Simulation summary

| crystal | symmetry | system | method | result |
|---|---|---|---|---|
| GaAl | Aem2 | - | GGA-PBE | DOS within ~0.4 eV of EF 0.217 states/eV per atom |
| NbW₂S₄Se₂ | Cm, monoclinic | W-site Al (Al_W) (next to 3 S and 3 Se), doped with 25% aluminum | optB88-vdW | DOS within ~0.4 eV of EF 0.399 states/eV per atom |
| Fe-Co compound FeCo₇ | P4/mmm, tetragonal | Co-site Au (Au_Co) (site 2 of 4), doped with 14.3% gold | LDA | DOS within ~0.4 eV of EF 1.308 states/eV per atom; spin polarization near the Fermi level -42.73 %; total spin moment ms of the cell 11.59 Bohr magnetons; largest local spin magnetic moment μ_spin 2.223 Bohr magnetons |
| Si₄Ge₃C | P4̄3m, cubic | neutral C monovacancy (V_C), simulation box of 64 atoms | GGA-PBEsol | DOS within ~0.4 eV of EF 0.204 states/eV per atom |
| A15 Nb₃Ga | - | Ga-site Al (Al_Ga), doped with 12.5% aluminum | r²SCAN | DOS within ~0.4 eV of EF 1.184 states/eV per atom |
| titanium hafnium niobium oxide (TiHf₂NbO₈) | C2/m, monoclinic | - | LDA | DOS within ~0.4 eV of EF 0.344 states/eV per atom |
| germanium | - | substitutional As (As_Ge), doped with 12.5% arsenic | rSCAN | DOS within ~0.4 eV of EF 0.299 states/eV per atom |
| δ-MoN | P63mc | neutral N vacancy (site 2 of 2), 32-atom cell | LDA | DOS within ~0.4 eV of EF 0.434 states/eV per atom |
| alpha-tin | - | neutral vacancy (V_Sn), simulation box of 32 atoms | GGA-PBEsol | DOS within ~0.4 eV of EF 0.338 states/eV per atom |
| ordered Hf₀.₅Zr₀.₂₅Ti₀.₂₅Si | Pm, monoclinic | neutral Hf monovacancy (V_Hf) (site 1 of 2), simulation box of 32 atoms | r²SCAN | DOS within ~0.4 eV of EF 0.373 states/eV per atom |
| yttrium ruthenium silicide (YRu₂Si₂) | I4/mmm, tetragonal | - | AM05 | DOS within ~0.4 eV of EF 0.508 states/eV per atom |
| Ir-Rh-Al compound IrRhAl₄ | I4/mmm, tetragonal | neutral interstitial N atom (Nᵢ), simulation box of 24 atoms | GGA-PBE | DOS within ~0.4 eV of EF 0.311 states/eV per atom |